DFT results

crystal & system & method & Δz(t = 173.79 fs) of the outgoing fragment [Å] & Δz(t = 194.79 fs) of the outgoing fragment [Å] & Δz(t = 242.64 fs) of the outgoing fragment [Å] & Δz(t = 296.81 fs) of the outgoing fragment [Å] \\
\hline
reconstructed bare monoclinic HfO2(001) with O then replaced by S at 8.5 per nm² & recoil ejection of HfS4 from the surface, collective outward surface-normal recoil of 17.59 eV on HfS4 with its co-shared ligands, 2 Hf-O and 7 S-Hf substrate bonds, Hf 1.38 Å below the highest atom, 1.06 nm² cell, 0 K, one trajectory, ejecta = kicked atoms and ligands that came along, less those that separated & r2SCAN molecular dynamics & 3.78 & 4.02 & 4.53 & 5.03 \\